DFT results

1. Rb2Se2S [Cmc21]: r2SCAN+rVV10 enthalpy of formation -0.94 eV/atom
2. Ge2SiAs3 [C2/m, no. 12]: DFT-r2SCAN enthalpy of formation -0.08 eV/atom